Calculated properties

At the DFT-r2SCAN level, Bi2(SO4)3 (C2/c) shows a cell volume per atom of 14.3 Å³/atom.
At the DFT-HSE06 level, popovite (Cu5O2(AsO4)2) shows a computed smallest valence-to-conduction band separation at the same k-point of 3.40 eV, a density of 5.16 g/cm^3 and an energy above the convex hull of competing phases of 3 meV atom⁻¹.
At the DD-r²SCANH level, PbTb2Te4 (P2/m) (remark: 4f levels left out) shows a DD-r²SCANH direct–fundamental gap difference E_g,dir − E_g of 0.03 eV.
At the DFT-r2SCAN level, Hf3SnO8 (P2) shows a shear modulus of elasticity of 82 GPa and a Young modulus of 216 GPa.
According to DFT-r2SCAN, W2BeB (Amm2) has a formation energy of -0.38 eV per atom.
According to the study of a defect (r²SCAN, against HSE06's band edges), nickel at an interstitial site in NaBaSn (Imm2) has a formation energy of the defect with the Fermi level at mid-gap, under growth conditions that favour it of 0.97 eV and a ΔE_f of the interstitial (E_F at mid-gap, μ of the pure element) of 0.97 eV.
According to r²SCAN, against HSE06's band edges, silver at an interstitial site in K2NiF4-type Ba2ZrO4 has a donor ionization energy of 0.65 eV, an acceptor CTL w.r.t. VBM of 3.95 eV and a depth of the defect's deepest level from the nearer band edge of 0.89 eV.
At the DFT-r2SCAN level, the (110) surface of Ca2ZrTiGe2O10 (P-1) shows an ionization potential (IP) of 6.84 eV.
At the DFT-HSE06 level, Ba3HfTa4O15 (P4/mbm) shows a computed energy gap of 3.80 eV.
According to the study of a defect (r²SCAN+rVV10, against HSE06's band edges, with one trapped carrier's self-interaction removed), Na on Zn's site in Mg4ZnSe5 (R3m) has a formation energy of the defect with the Fermi level at mid-gap, under growth conditions that favour it of 0.33 eV.
At the DFT-r2SCAN level, Cu2CdSiSeS3(111) (Cm) shows a surface energy per unit area of 0.50 J/m².
At the DFT-HSE06 level, NaGaGeS4 (P21/c) shows a computed smallest valence-to-conduction band separation at the same k-point of 3.92 eV and a computed band gap with SOC of 3.82 eV.
According to r²SCAN+U, CuTaO3 (C2/m) has a density of 7.06 g/cm^3 and an energy above the convex hull of competing phases of 29 meV atom⁻¹.
At the r²SCAN+rVV10 level, Rb6AlSb3 (P21/m) shows a formation energy of -0.57 eV per atom.
At the DFT-r2SCAN level, Zn2Ni9O13 (C2/m) (remark: the magnetic order is undecided) shows a total magnetic moment per atom of 0.00 μB per atom.
According to DFT-r2SCAN, Ti3CSb (Cmcm) has a shear modulus of elasticity of 74 GPa and a Young modulus of 189 GPa.
According to DFT-r2SCAN, CoAsS (P213) has a total magnetic moment per atom of 0.00 μB per atom.
At the DFT-HSE06 level, KFeC6O6N3·4H2O (P2/c) shows a computed energy gap of 1.29 eV.
According to DFT-r2SCAN, HfTaC2(10-14) (R-3m) has a H adsorption energy (r2SCAN) of 0.10 eV.
According to DFT-r2SCAN, Sr2CaP4 (Fdd2) has a formation energy of -1.14 eV per atom.
According to DFT-r2SCAN, Zr2Ni2Si3 (Cmcm) has a B_0 of 172 GPa.
At the DFT-r2SCAN level, Sm3GaS6(221) (Cmc21) shows a surface energy per unit area of 0.60 J/m².
According to DFT-r2SCAN, BeZn7In8P8S8(2-14) (P1) has a surface energy per unit area of 0.54 J/m².
According to r²SCAN+U+rVV10, TiV2O6(20-1) (Cm) has a surface energy per unit area of 1.00 J/m².
According to DFT-r2SCAN, Zr4CuN2 (Cmcm) has a formation energy E_f of the most favorable swap defect between two different elements of 4.07 eV.
At the r²SCAN+D4 level, ScSbS3 (Pnma) shows a formation energy of -1.27 eV per atom.
At the DFT-PBEsol level, FeBe12 (I4/mmm) shows a shear modulus of elasticity of 140 GPa and a Young modulus of 312 GPa.
According to DFT-PBEsol, Zr3N2(01-12) (R-3c) has a surface energy per unit area of 2.12 J/m².
According to DFT-r2SCAN, Fe2CoGe (Pmmn) has a B_0 of 152 GPa.
According to DFT-HSE06, Rb2HgF4 (I4/mmm) has a HSE06 frequency of the strongest IR mode of 347 cm⁻¹, an integrated molar absorption coefficient of the strongest IR line at the HSE06 level of 383 km/mol per formula unit, a HSE06 total integrated infrared absorption intensity per unit volume of 8.45 km/mol per Å³, a relative contribution of the most intense peak to the total infrared intensity at the HSE06 level of 31 % and a maximum phonon frequency ω_max at Γ (HSE06, no NAC) of 347 cm⁻¹.
According to DFT-r2SCAN, DyCoSi (Pnma) (remark: 4f moments left out) has a site magnetic moment (max.) of 1.05 μB, a saturation magnetization of 0.00 T, a spin polarization ratio at the Fermi energy (absolute value) of 0.00 % and an E(lowest non-FM order) − E(FM) of -35 meV per magnetic atom.
According to DFT-r2SCAN, a neutral missing aluminum atom in Ti6Rh7Al16 (Fm-3m) (Al-rich chemical potentials) has a formation energy of 2.43 eV.